| crystal | space group | case | theory | remark | result |
|---|---|---|---|---|---|
| WS2 | - | sheet | DFT-PBE | - | ionization energy 5.7 eV |
| NiFeGe2 | #26 | - | WC | - | net moment 0.2 μB/atom |
| WAsBr | #187 | - | MACE-MPA-0 (machine-learned potential) | doubtful: it includes the strain energy of another functional's geometry | energy of formation 0.2 eV/atom |
| ordered InSb0.25As0.75 | #215 | +2% biaxial strain in the (001) plane | GFN1-xTB (tight binding) | - | volume 30 Å³/atom |